Computed values

With r2SCAN, we obtain for wurtzite ZnO ((0001) film at +3% biaxial strain, uniform polarization reversal through the layered hexagonal structure) (remark: not checked against measurements) a polarization switching barrier of 114.9 meV per formula unit.
With PBEsol, we obtain for wurtzite GaN with Sc on 50% of the cation sites, with the dopants filling adjacent basal planes in turn (stress-free, Ga24Sc24N48 cell, uniform polarization reversal through the layered hexagonal structure) (remark: the same calculation in r2SCAN+rVV10 missed its lab check; real films switch at far lower fields) an intrinsic Ec from the steepest slope of the path (forward) of 14.1 MV/cm and an intrinsic coercive field for backward switching, from the steepest slope of the energy path of 14.1 MV/cm.
Calculations on missing oxygen atom in a low-density amorphous InGaZnO4 network of 5.53 g/cm³ (168-atom sample no. 7) with HSE06 (relaxed in HSE06) + transition-state theory with r2SCAN prefactors (remark: a learned potential made the glass; not checked against measurements) yield a log10 of the defect diffusion coefficient in cm²/s for charge state +2 at 100 °C of -23.6, a log10 of the defect diffusion coefficient in cm²/s for charge state +2 at 200 °C of -18.7, a log10 of the defect diffusion coefficient in cm²/s for charge state +2 at 300 °C of -15.6 and a log10 of the defect diffusion coefficient in cm²/s for charge state +2 at 400 °C of -13.4.
With RPBE//rev-vdW-DF2, we obtain for atomic carbon adsorbed on rhodium (111) with CHC preadsorbed at 4.0 per nm² (1.01 nm² cell) (remark: the same calculation in rev-vdW-DF2 missed its lab check on clean surfaces; the surface itself rearranges; the layer rearranges into a lower form than its reference) a ΔE_form (ref. CH4(g) and H2(g)) of 2.11 eV and a change in E_ads with respect to the pristine surface (positive = less strongly bound) of 0.34 eV.
With HSE06 (partly with r2SCAN force constants) + T-matrix and Boltzmann transport, we obtain for interstitial Si in zinc-blende InP (space group F-43m) (charge +2, no free-carrier scattering) (remark: the same calculation in r2SCAN missed its lab check on dopants that give free carriers; the defect's scattering is probably a little low) a phonon thermal conductivity at 300 K and a defect density of 1 × 10¹⁷ cm⁻³ of 71.4 W m⁻¹ K⁻¹, a lattice thermal conductivity (LTC) with 1 × 10^18 defects/cm^3 at T = 300 K of 69.1 W m⁻¹ K⁻¹, a lattice thermal conductivity at 300 K for a defect concentration of 1 × 10¹⁹ cm⁻³ of 55.7 W m⁻¹ K⁻¹, a 300 K lattice thermal conductivity at a defect density of 1E20 cm-3 of 29.1 W m⁻¹ K⁻¹ and a phonon thermal conductivity at 300 K and a defect density of 1 × 10²¹ cm⁻³ of 14.6 W m⁻¹ K⁻¹.
With r2SCAN+rVV10, we obtain for the reaction N-H* + SiMe2(NMe2)2 → N-SiMe2(NMe2)* + HNMe2 (SiMe2(NMe2)2 = bis(dimethylamino)dimethylsilane) on a-Si3N4 slab terminated by NH2 (4.3 nm⁻²) and NH (4.3 nm⁻²) (1.16 nm² cell) (remark: one patch of a glass that a learned potential made; the slab has a lower form) a partial charge of the reacting H atom at the transition state from Bader analysis of 0.50 e and a partial charge of the reacting Si atom at the transition state from Bader analysis of 3.03 e.
Calculations on the reaction TiCpCl3(g) + 5 AlH3(N(CH3)3)(g) → Al3Ti(s) + AlCp(g) + AlCl3(g) + 5 N(CH3)3(g) + 15/2 H2(g) with CCSD(T) with measured sublimation enthalpies and rev-vdW-DF2's formation energy of the solid yield a 298 K reaction enthalpy of 1.16 eV.
With PBE0-D3(BJ)//ωB97X-D3(BJ), we obtain for the gas-phase dissociation SiMe4 → SiMe3 + CH3 (remark: not checked against measurements) an energy required to break the bond at T = 0 K of 3.79 eV.